First-principles data

* H-covered tetragonal WSi2(112) surface with Si termination (atomic H adlayer), 1.24 nm² cell: rev-vdW-DF2 (remark: not checked against measurements; the surface itself rearranges) E_f per adsorbate at 19.3 nm⁻² (average, referenced to H2(g)) -0.11 eV
* amorphous InGaZnO4 of low density (4.75 g/cm³), O atom (bonded to 1 In and 2 Ga; 2.24 Å from the defect) at an O vacancy holding one H (charge -1; as H on metal; the missing O was bonded to 1 In and 2 Ga; nearest metals Ga at 1.6 Å, Ga at 1.8 Å, In at 2.3 Å, Zn at 3.2 Å and Zn at 3.2 Å): r2SCAN (remark: such values missed their lab check; a learned potential made the glass; metals trap two of the electrons, and in HSE06 such forms are almost never as stable as charge +1) ¹⁷O quadrupole coupling constant (C_Q) 4.91 MHz, electric-field-gradient (EFG) asymmetry η 0.63
* dissociation of cyclo[CH2CH2CH2CH2CH2CH2]* into cyclo[CH2CH2CH2CH2CH2CH]* and H* on the Ru/Si-terminated (110) slab of CsCl-type RuSi: harmonic transition-state theory on RPBE//rev-vdW-DF2 log10 of the reverse reaction rate per site in s⁻¹ at unit coverages and 300 °C 9.5, log10 of the fraction of gas-phase collisions with the surface that lead to reaction at 300 °C -17.2
* the reaction Al(acac)I2* → AlI2* + acac* on Al/Co-terminated CoAl(110), acac: acetylacetonate: harmonic transition-state theory on RPBE//rev-vdW-DF2 (remark: an adsorbate has partly split; the program warned about an electronic state; the barrier may be far too high, as the path may not begin at the reactant's lowest pose) 200 °C forward rate constant, log10(k/s⁻¹) -13.3, 300 °C forward rate constant, log10(k/s⁻¹) -9.0, 400 °C forward rate constant, log10(k/s⁻¹) -6.0